Calculated properties

formula  system  theory  shortest Pt-C distance (center to ligand) [Å]  longest Pt-C distance (center to ligand) [Å]  Cp-Pt-Cp angle [degrees]
gaseous PtCp2⁺  doublet, cation of: bis(cyclopentadienyl)platinum  ωB97X-D3(BJ)  2.218  2.305  180